First-principles data

## LaAu6Si2 (P4/mmm), +1.6% biaxial strain in the (001) plane
HSE results
calculated band gap: 0.00 eV

## Sc2NbSbO8 (Cmmm)
r²SCAN+rVV10 results
hole mass (harmonic mean over directions): 1.892 m_e